OFR2 predicts that CaSbAsO$_6$ in P312 (remark: doubtful) has a hole mass (harmonic mean over directions) of 3.503 m_e. MS-PBEl gives ZnGePAs in Cc a hole mass (harmonic mean over directions) of 0.165 m_e. r2SCAN meta-GGA predicts that Zn4Sn3GeN8 in P1 has a hole mass (harmonic mean over directions) of 0.307 m_e, a highest zone-centre vibration of the computed cell of 706.5 cm⁻¹ and an energy of mixing from ZnGeN2 and ZnSnN2 in the Pna21 structure of 9.812 meV/atom. MS-B86bl gives Hf$_3$SnS$_8$ in P2 a hole mass (harmonic mean over directions) of 0.415 m_e and an energy of mixing from SnS2 and HfS2 in the Pbcn structure of 6.166 meV/atom. MS-B86bl predicts that InAl4P5 in Cm (remark: doubtful) has a hole mass (harmonic mean over directions) of 0.395 m_e. MS0 gives CsRbH$_2$I$_4$ in I422 (remark: doubtful) a hole mass (harmonic mean over directions) of 1.035 m_e. GGA-PBEsol predicts that CsSrAlI$_6$ in P312 (remark: doubtful: it relaxed to a cell whose proportions differ from the given one's by over 8%) has a hole mass (harmonic mean over directions) of 4.499 m_e. AM05 predicts that Mg3TeS2 in Cmc21 (remark: doubtful) has a hole mass (harmonic mean over directions) of 0.768 m_e. r2SCAN+D3(BJ)-ATM gives ZnHfSiO$_5$ in C2/c (remark: doubtful) a hole mass (harmonic mean over directions) of 3.141 m_e. WC gives InBi$_2$AsTa$_4$O$_{16}$ in P1 a hole mass (harmonic mean over directions) of 3.394 m_e. MS-B86bl gives Cs$_4$Zn$_2$SnSi in Amm2 a hole mass (harmonic mean over directions) of 0.923 m_e. r2SCAN meta-GGA gives CdSc2O4 in P-42m a hole mass (harmonic mean over directions) of 1.920 m_e. rVV10 predicts that Bi$_2$AsP$_5$S$_{12}$ in Pm has a hole mass (harmonic mean over directions) of 0.843 m_e and a highest zone-centre vibration of the computed cell of 474.8 cm⁻¹. GGA-PBEsol gives Cs2AuCl in Fm-3m (remark: doubtful) a hole mass (harmonic mean over directions) of 1.732 m_e. TASK predicts that CaLaAgTe$_3$ in P2$_1$/m has a hole mass (harmonic mean over directions) of 0.531 m_e. r2SCAN-L gives CsO$_4$Br in F-43m (remark: doubtful) a hole mass (harmonic mean over directions) of 2.959 m_e.